First-principles data

We ran MS-B86bl on a (101̄0)-oriented SrAu₂AgZn₂ surface (P3̄m1) (d_slab = 3.9 Å) and found that its work function is 4.22 eV. We ran HSE06 on a (311)-oriented Pt surface (d_slab = 7.1 Å) and found that its work function is 5.70 eV. Experiment gives Pt (Fm-3m) a work function of 5.22 eV (photoelectric). When the (100) surface of Rh2ZnIn2 (P4/mbm) (6.5 Å film) is calculated with r²SCAN, the work function is 4.27 eV. We ran AM05 on a sheet of Hf₂SiAsTe₂ (remark: doubtful) and found that its work function is 4.25 eV.